First-principles data

Task: estimate the PBE result for the bismuth ruthenium iron oxide Bi2RuFeO6 [R3] (under biaxial strain of -2% in the (0001) plane) (remark: doubtful: the average over energy may be far from the value at the Fermi level itself, and can even change the other way).
Answer: N(E) within ~0.2 eV of E_F 0.625 states/eV per atom

Q: What does PBEsol give for Pb5Si2C3 [Cm] (remark: doubtful)?
A: The N(E) within ~0.2 eV of E_F is 0.352 states/eV per atom.

Task: estimate the LDA result for SbCoS3 [P4mm] (at a pressure of 7.5 GPa).
Answer: N(E) within ~0.2 eV of E_F 0.714 states/eV per atom

Task: estimate the rVV10 result for C11b Cr2Al.
Answer: N(E) within ~0.2 eV of E_F 0.852 states/eV per atom and average Fermi velocity 2.760 10⁵ m/s